Simulation summary

Crystal, Symmetry, Functional, C44 [GPa], Voigt-Reuss-Hill Poisson ratio ν_VRH, Aggregate compressional wave velocity V_P [km s⁻¹], Polycrystalline transverse sound velocity [km s⁻¹], Debye temperature from elastic constants [K]
Fe₄CoNi₁₅, "P4/mmm, #123", SevenNet-l3i5 (machine-learned potential), 121.1, 0.312, 5.935, 3.099, 464.2
Mn₅ZnGa₄, "P4/mmm, #123", SevenNet-0 (machine-learned potential), 61.80, 0.328, 4.467, 2.259, 317.3
Li₂CaAg₂P₂, "R3̄m, #166", PET-OMAD-S (machine-learned potential), 21.55, 0.280, 4.653, 2.571, 332.7
FePt₃Ni₁₂, "P4/mmm, #123", MACE-MPA-0 (machine-learned potential), 126.5, 0.308, 5.381, 2.834, 412.4